First-principles data

## hexagonal intermetallic ScZrPt4Ga2 (P-6m2)
r2SCAN results
ρλ along the worst axis: 33.3 ×10⁻¹⁶ Ω m²

## Nb4CuC2S (P-6m2)
r2SCAN results
ρλ along the worst axis: 27.4 ×10⁻¹⁶ Ω m²